{"formula": "quadruple perovskite NaCu3V4O12", "xc": "DFT (r2SCAN)", "permittivity at 633 nm (ε1)": 4.8, "permittivity at 633 nm (ε2)": 8.0}